B3LYP-D4/C-PCM gives the fourth transition state in the aqueous cleavage of the Si-N bond of Si(NH2)2F-N(SiH3)2 (a cluster model of silicon nitride) by HO2⁻ (keeping its O-O bond) (3 further explicit waters, etchant at 1 mol/L, associative path; at this point: H transfer) a Si-N distance (bond to the leaving group) of 1.835 Å and a magnitude of the imaginary frequency of 869 cm-1. B3LYP-D4/C-PCM gives the third intermediate of the aqueous NH$_3$ etch of Si₃N₄ in which water cleaves the Si-N bond of the cluster Si(NH$_2$)(OH)$_2$-N(SiH$_3$)$_2$ (3 further explicit waters, etchant at 1 mol/L, associative path; at this point: adduct) a Si-N distance (bond to the leaving group) of 2.061 Å. B3LYP-D4/C-PCM gives the second intermediate (INT2) in Si-N bond cleavage by OH⁻(aq) in silicon nitride represented by the cluster Si(OH)$_3$-NH$_2$ (2 further explicit waters, etchant at 1 mol/L, associative path; at this point: adduct) a Si-N distance (bond to the leaving group) of 2.021 Å. ωB97X-D3(BJ) predicts that the gas-phase reaction Si(CH3)2(N(CH3)2)2 + Si(NH2)(OSiH3)3 → Si(CH3)2(NH2)(N(CH3)2) + Si(OSiH3)3(N(CH3)2) (second reactant: a molecular model of an amino group on oxide; surface modeled: silicon oxynitride) has a Si-N distance (reacting bond in the first reactant) of 1.73 Å, a Si-N Mayer bond order (reacting bond in the first reactant) of 1.09, a Hirshfeld charge on the Si in the first reactant of 0.43 e, a Si-N distance (reacting bond in the second reactant) of 1.70 Å, a Si-N Mayer bond order (reacting bond in the second reactant) of 1.31 and a Hirshfeld charge on the Si at the reaction site in the second reactant of 0.58 e. B3LYP-D4/C-PCM predicts that the fifth transition state in the aqueous cleavage of the Si-N bond of Si(NH2)F2-NHSiH3 (a cluster model of silicon nitride) by HF with H3PO4 (3 further explicit waters, etchant at 1 mol/L, its parts already together, associative path; at this point: Si-O forms) has a Si-N distance (bond to the leaving group) of 1.878 Å, a magnitude of the imaginary frequency of 59 cm-1, a Si-O distance (forming bond) of 2.976 Å and an angle between the forming bond and the bond to the leaving group of 100 degrees. B3LYP-D4/C-PCM gives the second intermediate (INT2) in Si-N bond cleavage by H$_2$F$_3$⁻(aq) in silicon nitride represented by the cluster Si(NH$_2$)(OH)$_2$-NHSiH$_3$ (3 further explicit waters, etchant at 1 mol/L, associative path; at this point: adduct) a Si-N distance (bond to the leaving group) of 1.966 Å, a Si-F distance (new bond) of 1.647 Å and an angle between the new bond and the bond to the leaving group of 89 degrees. B3LYP-D4/C-PCM gives the first transition state in the aqueous cleavage of the Si-N bond of Si(CH3)(NH2)2-NHSiH3 (a cluster model of SiCN) by HF with HCl (3 further explicit waters, etchant at 1 mol/L, its parts already together, associative path; at this point: Si-F forms) a Si-N distance (bond to the leaving group) of 1.681 Å, a magnitude of the imaginary frequency of 106 cm-1, a Si-F distance (forming bond) of 2.694 Å and an angle between the forming bond and the bond to the leaving group of 80 degrees. B3LYP-D4/C-PCM gives the first intermediate in the aqueous cleavage of the Si-N bond of Si(NHSiH3)(NH2)2-NHSiH3 (a cluster model of silicon nitride) by F⁻ with NH4⁺ (3 further explicit waters, etchant at 1 mol/L, its parts already together, associative path; at this point: adduct) a Si-N distance (bond to the leaving group) of 1.751 Å, a Si-F distance (new bond) of 1.884 Å and an angle between the new bond and the bond to the leaving group of 85 degrees. B3LYP-D4/C-PCM gives the third transition state in the aqueous cleavage of the Si-N bond of Si(CH3)(NH2)2-NHSiH3 (a cluster model of SiCN) by F⁻ with NH4⁺ (3 further explicit waters, etchant at 1 mol/L, its parts already together, associative path; at this point: H transfer) a Si-N distance (bond to the leaving group) of 1.956 Å and a magnitude of the imaginary frequency of 1107 cm-1. B3LYP-D4/C-PCM predicts that the third transition state in the aqueous cleavage of the Si-N bond of Si(NH2)2(OH)-N(SiH3)2 (a cluster model of silicon nitride) by HF with HCl (3 further explicit waters, etchant at 1 mol/L, its parts already together, associative path; at this point: Si-O forms) has a Si-N distance (bond to the leaving group) of 1.746 Å, a magnitude of the imaginary frequency of 56 cm-1, a Si-O distance (forming bond) of 2.811 Å and an angle between the forming bond and the bond to the leaving group of 172 degrees. B3LYP-D4/C-PCM gives the second intermediate in the aqueous cleavage of the Si-N bond of Si(NHSiH3)(NH2)2-NH2 (a cluster model of silicon nitride) by two HF (3 further explicit waters, etchant at 1 mol/L, its parts already together, associative path; at this point: adduct) a Si-N distance (bond to the leaving group) of 1.761 Å, a Si-F distance (new bond) of 1.725 Å and an angle between the new bond and the bond to the leaving group of 91 degrees. B3LYP-D4/C-PCM gives the third transition state for NH$_3$-assisted hydrolysis of the Si–N bond in the silicon nitride cluster model Si(NHSiH$_3$)$_2$(NH$_2$)-NH$_2$ in aqueous solution (3 further explicit waters, etchant at 1 mol/L, associative path; at this point: Si-N breaks) a Si-N distance (bond to the leaving group) of 2.509 Å and a magnitude of the imaginary frequency of 112 cm-1.